We ran r2SCAN ΔSCF on r2SCAN+rVV10 geometries on an F atom (in F3S; bonded to S; F-S 1.70 Å) of reacted SF4 (split into F3S (on O) and F (on Hf)) on hydroxylated ($\bar{1}$11) surface of monoclinic HfO$_{2}$ with 2.3 terminal and 2.3 bridging OH groups per nm² (surface coverage 0.76 nm⁻²) (remark: not checked against measurements; other products may be lower) and found that its core-level F 1s binding-energy shift (relative to F bonded to S in gaseous SF4, a mean over 4 such atoms) is -4.01 eV, its initial-state part of the F 1s shift (relative to F bonded to S in gaseous SF4, a mean over 4 such atoms) is -2.27 eV and its final-state (screening) part of the F 1s shift (relative to F bonded to S in gaseous SF4, a mean over 4 such atoms) is -1.74 eV.